Simulation summary

DFT (r2SCAN) predicts that the oxygen vacancy near the interface between a HfO2/SiO2 stack and Si0.75Ge0.25(001) strained to the silicon lattice (2.5 Å inside the amorphous SiO2 layer from interface 1, the top (001) Si0.75Ge0.25 face, 2 Si neighbours bonded) (remark: one site in one model; one charge is only metastable; the same calculation in HSE06 missed its lab check) has a thermodynamic charge transition level ε(+2/+1) referenced to the Si0.75Ge0.25 valence band maximum of -0.48 eV, a thermodynamic charge transition level ε(+2/0) referenced to the Si0.75Ge0.25 valence band maximum of -1.48 eV and a thermodynamic charge transition level ε(+1/0) referenced to the Si0.75Ge0.25 valence band maximum of -2.49 eV.
r²SCAN with half a core hole gives an O atom (neighbours Ga at 1.83 Å (which has 4 O), Ga at 1.85 Å (4 O), Ga at 1.85 Å (4 O)) in a-Ga2O3 (quenched sample no. 8, free of defects, convolved with a 1 eV broadening function, energies calibrated on the observed peak of ZnO) (remark: such values missed their lab check; a learned potential made the glass) an O K-edge absorption threshold (taken at a cross-section of 0.25 Mb) of 533.78 eV, a centroid energy of the O K-edge absorption spectrum between 528 and 548 eV of 539.64 eV, an O K-edge XAS peak position (1st of 4 peaks) of 535.5 eV, an O K-edge absorption peak energy (2nd of 4 peaks) of 537.5 eV, an energy of the 3rd of 4 absorption maxima at the oxygen K edge of 539.5 eV and an energy of the 4th of 4 peaks in the oxygen K-edge X-ray absorption spectrum of 545.9 eV.
rev-vdW-DF2 gives adsorbed CH3OH on Me-amd-precovered (3.1 nm⁻²) Ru(0001) (1.59 nm² cell, Me-amd: N,N'-dimethylacetamidinate) (remark: this method missed its lab check on clean surfaces; the clean surface's cell may differ in width; it binds differently on the clean surface) an E_ads − E_ads(clean surface), positive if weaker of 0.47 eV.
rev-vdW-DF2//r²SCAN+rVV10 gives the etch step (*O)2SiF2 + HF(g) + NH3(g) → (*O)SiF3 + *OH + NH3(g) (HF breaking the Si-O back bond, with NH3 as the proton's relay) on OH-covered SiO2 (0001) surface (α-quartz model) with 9.7 silanediol-type hydroxyls per nm², counted as OH (periodic surface cell, 1.44 nm² in area) (remark: not checked against measurements) a pre-reaction coadsorption energy of both molecules, negative when bound of -1.53 eV, an energy of reaction between the separated reactants and the separated products of 0.07 eV, a minimum ΔE_rxn over the sites sampled (separated reactants → separated products) of -0.29 eV and a reaction energy from the separated reactants to the adsorbed products, before desorption of -0.49 eV.